Computed values

formula & symmetry & case & theory & remark & result & measured \\
\hline
monoclinic AlB3N4 & Pm, monoclinic & Ge-for-Al substitution (Ge_Al), 1 in every 4 substituted & rev-vdW-DF2 & - & energy of substitution 4.09 eV & - \\
hexagonal Na3Sb & - & - & DFT-LDA & - & formation enthalpy -0.46 eV per atom & formation enthalpy = -197.6 kJ/mol, or -0.512 eV/atom \\
2H-WTe2 & P63/mmc, hexagonal & two-dimensional (2D) nanosheet, 2-layer & DFT (PBE) & - & calculated lowest direct band-gap energy E_dir 1.059 eV & - \\
Sb4SeTe5 & - & neutral Sb vacancy (V_Sb) (next to 1 Se and 5 Te) in a sheet, simulation box of 20 atoms & DFT (PBEsol) & doubtful & work function φ 5.14 eV & - \\
B1 LuN & - & - & WC & doubtful & longitudinal acoustic velocity (polycrystalline average) 5.507 km s⁻¹; speed of sound (shear waves, polycrystal) 3.484 km s⁻¹; elastic Debye temperature θD 484.3 K & - \\
orthorhombic SnPbZrTiO6 & Pmm2, orthorhombic & - & DFT-LDA & doubtful & electron effective mass 0.49 m0 & - \\
triclinic SiGe3N4O2 & P1, triclinic & S-for-N substitution (S_N) (site 2 of 4), 1 in every 12 substituted & DFT (PBE) & - & energy of substitution 2.81 eV & - \\
α-quartz BeF2 (0001) surface & - & 8.8 Å thin film & r2SCAN meta-GGA & - & IP 10.16 eV & - \\
orthorhombic Fe2Co3PdNi2 & Pmmm, orthorhombic & - & r2SCAN meta-GGA & - & net magnetization 1.62 μB/atom & - \\
GeSi3O8 & C2 & neutral Si vacancy (site 1 of 2), 24-atom cell & MS2 & - & net spin magnetisation per cell 4 μ_B; largest local magnetic moment (spin contribution) 0.794 μ_B & - \\
2H-NbSe2 & - & two-dimensional (2D) nanosheet, layer number N = 1 & r2SCAN+D3(BJ) & - & average nearest-neighbour interatomic distance 2.601 Å; thickness d from the bottommost to the topmost atom 3.325 Å; unit-cell parameter a 3.465 Å & - \\
GeSi3 & Imm2 & (010) surface, 6.4 Å film, hydrogen-capped & DFT (PBEsol) & - & nucleus-to-nucleus film thickness excluding hydrogen atoms 3.946 Å; smallest separation between two non-hydrogen atoms 2.338 Å & - \\
monoclinic In3GaN4 & Pm, monoclinic & - & DFT-LDA & doubtful: so small a gap may close between the k-points & calculated Eg 0.08 eV & - \\
orthorhombic In2AlAs2Sb & Imm2, orthorhombic & - & DFT (PBE) & - & unit-cell parameter a 4.352 Å; unit cell dimension b 4.385 Å; cell parameter along the c axis 18.54 Å; theoretical density 4.960 g/cm³; average nearest-neighbour interatomic distance 2.631 Å; smallest interatomic separation 2.548 Å & - \\
hexagonal LaY (10-10) surface & P63/mmc, hexagonal & 6.4 Å thin film & DFT (PBE) & - & average nearest-neighbour interatomic distance 3.451 Å; separation of the film's two opposite outermost atomic planes 5.165 Å; smallest interatomic separation 3.406 Å & - \\
triclinic Sc2YInAl2N6 & P1, triclinic & neutral Sc vacancy (V_Sc) (site 2 of 2), relative to the pure elements, supercell of 36 atoms & r2SCAN+D3(BJ) & doubtful: it includes the strain energy of another functional's geometry & formation enthalpy 9.75 eV & - \\
β-Y2Si2O7 & C2/m & (110) surface, 5.4 Å film & DFT (PBEsol) & - & calculated Eg 3.75 eV & - \\
trigonal InAlAs2 (11-20) surface & P3m1, trigonal & 6.2 Å thin film & HSEsol & - & IP 5.78 eV & - \\
rhombohedral MgHgSe2 & R3m, rhombohedral & Te-for-Se substitution (Te_Se) (next to 1 Hg and 3 Mg), 1 in every 14 substituted & DFT (PBEsol) & - & energy of substitution 0.64 eV & - \\
C11b WSi2 (001) surface & - & 11.7 Å thin film & r2SCAN meta-GGA & doubtful: it includes the strain energy of another functional's geometry & surface energy γ 2.66 J m⁻² & - \\
orthorhombic Ta2TiC3 & Immm, orthorhombic & neutral Ti-on-Ta antisite (Ti_Ta), simulation box of 30 atoms & r2SCAN meta-GGA & - & mean radial displacement of the defect's first coordination shell (positive outward) -0.012 Å; maximum host-atom displacement 0.021 Å & - \\
monoclinic Si7C & Cm, monoclinic & - & GFN1-xTB (tight binding) & - & calculated Eg 0.00 eV & - \\
WC-type VN (11-20) surface & - & 4.1 Å thin film & DFT (PBEsol) & - & N(E) within ~0.2 eV of EF 1.074 states/eV per atom & - \\
trigonal Sc2Ge2SeS4 & P3m1, trigonal & - & DFT-LDA & doubtful: it includes the strain energy of another functional's geometry & ΔE_mix vs. P-3m1 Sc2Ge2Se5 and P-3m1 Sc2Ge2S5 13.94 meV/atom & - \\